{"formula": "pyrite-type Ir3Te8", "sg": "R-3, rhombohedral", "xc": "r²SCAN+rVV10", "volume per atom [Å³ per atom]": 24.5}
{"formula": "OsSi4As4", "sg": "P1, triclinic", "xc": "r2SCAN", "volume per atom [Å³ per atom]": 18.9}
{"formula": "Ga7Zn5", "sg": "C2/m, monoclinic", "xc": "r2SCAN", "volume per atom [Å³ per atom]": 16.2}
{"formula": "TaOBrCl2", "sg": "C2/m, monoclinic", "xc": "r²SCAN+rVV10", "volume per atom [Å³ per atom]": 23.8}
{"formula": "Pt4Fe3Nb2", "sg": "C2/m, monoclinic", "xc": "r2SCAN", "volume per atom [Å³ per atom]": 14.8}
{"formula": "InBiSr2O6", "sg": "Pn-3, cubic", "xc": "r2SCAN", "volume per atom [Å³ per atom]": 14.3}
{"formula": "RuNbLaGe2", "sg": "I-4m2, tetragonal", "xc": "r2SCAN", "volume per atom [Å³ per atom]": 19.8}
{"formula": "AlMg14Si", "sg": "P-6m2, hexagonal", "xc": "r2SCAN", "volume per atom [Å³ per atom]": 21.3}